DFT results

Fe2RhCo [P4/mmm], (110) surface, 6.1 Å film by PBEsol => DOS near E_F (about ±0.2 eV) 0.736 states/eV per atom, spin polarization near the Fermi level -51.90 %, largest local spin magnetic moment μ_spin 2.993 μB
W2S3Se [Cm] by PET-OMat-S+D3(BJ) (machine-learned potential) => mean atomic volume 18.2 Å^3/atom
RuIr₆ intermetallic [C2/m], (100) slab, 4.2 Å thin film by PBEsol => surface energy γ 3.55 J/m^2
indium aluminum gallium sulfide (InAlGa₂S₆) [Cm], (010) slab, 5.5 Å thin film by PBEsol => ionization energy 5.96 eV